{"formula": "greenockite (cadmium sulfide)", "case": "Cd-site W, 1/18 substitution", "xc": "HSEsol", "remark": "doubtful", "theoretical widest gap near the Fermi level [eV]": 1.204, "net spin moment of the cell [μB]": 2, "largest spin moment on one atom [μB]": 1.231, "experiment": "undoped CdS (P63mc): band gap = 2.4 eV (bulk)"}
{"formula": "orthorhombic Zn₂SnO₄ (zinc orthostannate)", "sg": "Cmmm", "case": "(110) surface plane, 9.6 Å thick film", "xc": "SCAN+rVV10", "ionization potential [eV]": 6.61, "experiment": "Zn2SnO4 (Fd-3m): ionisation energy = 7.94 eV"}
{"formula": "Ca₂ScPd₃", "case": "film, in (101) orientation,, approximately 10 Å thick, indexed in the ordered unit cell, with Li on the outermost Ca sites", "xc": "HSE", "theoretical band gap [eV]": 0.00}
{"formula": "(001)-oriented ε1-copper germanide surface", "case": "4.5 Å thick film", "xc": "vdW-DF3-opt1", "remark": "doubtful", "density of states within about 0.2 eV of the Fermi level [states/eV per atom]": 0.351}
{"formula": "orthorhombic Ti₅Mo₃N₄", "sg": "Pmm2", "case": "neutral Ti vacancy defect (site 2 of 5), 24-site supercell, all Δμ = 0 relative to the elemental phases", "xc": "r²SCAN", "formation energy [eV]": 3.44}
{"formula": "orthorhombic GaAl₃BAs₅", "sg": "Imm2", "xc": "PET-MAD-S 1.6 (machine-learned potential)", "shear modulus (Hill average) [GPa]": 49.36, "Young's modulus (Hill average) [GPa]": 121.5, "Poisson's ratio (Hill average)": 0.230, "Vickers hardness (empirical estimate) [GPa]": 7.454, "longitudinal speed of sound in a polycrystal [km/s]": 5.759, "transverse speed of sound in a polycrystal [km/s]": 3.410}
{"formula": "(001)-oriented orthorhombic SrGa₂Al surface", "sg": "Pnma", "case": "11.4 Å thick film", "xc": "r²SCAN", "mean distance to the nearest neighbour [Å]": 2.744, "distance between the film's outermost nuclei [Å]": 9.520, "shortest distance between two atoms [Å]": 2.555}
{"formula": "(100)-oriented tetragonal Be₂SnSiP₄ surface", "sg": "I4̄", "case": "13.1 Å thick film", "xc": "HSE", "theoretical smallest direct gap [eV]": 0.507}
{"formula": "4H-Ge", "sg": "P63/mmc", "case": "S substituting for Ge (site 1 of 2), 1 in 32", "xc": "r²SCAN", "lattice constant a [Å]": 4.038, "lattice constant c [Å]": 13.05, "mean distance from the doped site to its 4 nearest neighbours [Å]": 2.552, "change in volume per atom [%]": 1.056}
{"formula": "tetragonal TiAl₃N₄", "sg": "I4/mmm", "xc": "HISS", "density of states within about 0.4 eV of the Fermi level [states/eV per atom]": 0.221}
{"formula": "tetragonal Ba₂Pt₃ZnSi₄", "sg": "P4̄m2", "case": "neutral native Si interstitial, 30-atom host supercell", "xc": "r²SCAN", "density of states within about 0.4 eV of the Fermi level [states/eV per atom]": 0.392}
{"formula": "orthorhombic ScTiCo₄Ga₆", "sg": "Amm2", "xc": "HISS", "theoretical band gap [eV]": 0.00}
{"formula": "monoclinic NiAgCu₃", "sg": "Cm", "xc": "GGA-PBEsol", "density of states within about 0.4 eV of the Fermi level [states/eV per atom]": 0.581, "largest spin moment on one atom [μB]": 0.000}
{"formula": "Sb4S3SeTe2", "sg": "R3m", "case": "I substituting for S (site 2 of 3), 4.76% I", "xc": "PBEsol+D3(BJ)", "theoretical widest gap near the Fermi level [eV]": 0.384, "theoretical gap between filled and empty levels [eV]": 0.000}
{"formula": "hexagonal Mo₂Ru₃Ni₃", "sg": "P6̄m2", "case": "Ru-site Pt, 1/9 substitution", "xc": "HSE", "density of states within about 0.4 eV of the Fermi level [states/eV per atom]": 0.522}
{"formula": "(010)-oriented double perovskite MgLa₂PtO₆ surface", "case": "5.6 Å thick film", "xc": "r²SCAN+D3(BJ)-ATM", "ionization potential [eV]": 5.37}
{"formula": "tetragonal HfGeO₄ (hafnium germanate)", "sg": "I4₁/a", "case": "Ge-site Cr, 1/4 substitution", "xc": "HSE", "theoretical widest gap near the Fermi level [eV]": 3.643, "theoretical gap between filled and empty levels [eV]": 3.643, "net spin moment of the cell [μB]": 2, "largest spin moment on one atom [μB]": 1.678}
{"formula": "triclinic W₂S₃Se", "sg": "P1", "case": "S-site Cl (site 2 of 3), 1/18 substitution", "xc": "r²SCAN+rVV10+SOC", "remark": "doubtful: it includes the strain energy of another functional's geometry", "substitution energy [eV]": 1.55}
{"formula": "(010)-oriented orthorhombic Y₂NiGe₆ surface", "sg": "Amm2", "case": "7.9 Å thick film", "xc": "optPBE-vdW", "remark": "doubtful", "density of states within about 0.2 eV of the Fermi level [states/eV per atom]": 0.425}
{"formula": "orthorhombic K₂CuP", "sg": "Cmcm", "case": "neutral K vacancy defect, 32-site supercell, all Δμ = 0 relative to the elemental phases", "xc": "DFT-LDA", "remark": "doubtful: it includes the strain energy of another functional's geometry", "formation energy [eV]": 1.52}
{"formula": "zinc blende magnesium selenide", "xc": "r²SCAN+D3(BJ)-ATM", "theoretical band gap [eV]": 3.39, "experiment": "band gap = 4.0 eV (zincblende)"}
{"formula": "rhombohedral Ti₃Nb₂Al₂", "sg": "R3̄m", "xc": "PET-OMat-S (machine-learned potential)", "remark": "without LO-TO splitting", "highest zone-center phonon frequency [cm⁻¹]": 318}
{"formula": "ZrTi3Mn2", "sg": "P4/mmm", "xc": "r²SCAN", "formation energy [eV per atom]": -0.04}
{"formula": "Ta6WC7", "sg": "C2/m", "xc": "optB88-vdW", "density of states within about 0.4 eV of the Fermi level [states/eV per atom]": 0.348}